First-principles data

At the RPBE level, the CsCl-type NiAl Σ9 (221)[1-10] symmetric tilt grain boundary with interstitial H (solute coverage of 1.35 nm⁻²) (remark: not checked against measurements; a lower structure may exist) shows a segregation energy at the most favourable site relative to the corresponding bulk NiAl site, negative if bound of -0.52 eV.